First-principles data

With hybrid DFT (HSE06), we obtain for SrCaZnN2 in I4mm a computed smallest valence-to-conduction band separation at the same k-point of 1.75 eV and a computed Eg (with SOC) of 1.68 eV. With DFT (r2SCAN), we obtain for Fe4Ni15As in P4/mmm a plasma frequency of 4.34 eV, an rms Fermi velocity ⟨v_F²⟩^(1/2) of 3.54 ×10⁵ m/s, a λ × ρ0 of 13.1 ×10⁻¹⁶ Ω m², a minimum plasma energy ħω_p of 3.50 eV, a max. plasma freq. of 4.71 eV and a ρ × λ (best axis) of 11.0 ×10⁻¹⁶ Ω m².